Formula & System & Method & Distance from Ga to Si (the 3 nearest Si) [Å] & Stretching force constant between Ga and Si (the 3 nearest Si) [eV/Å²] & Distance from Ga to Si (the 4th nearest Si) [Å] & Stretching force constant between Ga and Si (the 4th nearest Si) [eV/Å²] \\
\hline
4H-silicon carbide & Ga substituting for C (Ga_C), polytype 4H, h site of the C sublattice, defect charge -1 & HSE06 & 2.12 & 18.2 & 2.14 & 16.1 \\